- MnTiTe4 (C2/m, monoclinic), +1.6% (100) biaxial strain, out-of-plane dimension fixed: r2SCAN+rVV10 mean distance to the nearest neighbour 2.750 Å, shortest distance from Mn to its first shell of neighbours 2.741 Å, longest distance from Mn to its first shell of neighbours 2.761 Å
- In2Al5As4Bi3 (R3m, rhombohedral): r2SCAN energy of formation -0.26 eV/atom
- ordered WSe1.5Te0.25S0.25 (P1, triclinic): rev-vdW-DF2 (remark: doubtful: it includes the strain energy of another functional's geometry) energy of formation -0.42 eV/atom
- Al7Ni5 (Amm2, orthorhombic): r2SCAN density of states within about 0.4 eV of the Fermi level 0.419 states/eV per atom
- Sn2Ga4FeSc2 (I4/mmm, tetragonal), +1.5% (001) biaxial strain, out-of-plane dimension fixed: LDA (remark: doubtful) density of states within about 0.2 eV of the Fermi level 0.261 states/eV per atom
- Zn2Ag2F7 (C2/m, monoclinic): LDA (remark: doubtful: it includes the strain energy of another functional's geometry) energy of formation -1.84 eV/atom
- AgTbS2 (R-3m, rhombohedral): PBEsol net moment 1.50 μB/atom
- OsAc2KSe6 (Fm-3m, cubic): LDA density of states within about 0.2 eV of the Fermi level 0.982 states/eV per atom, largest spin moment on one atom 0.000 μB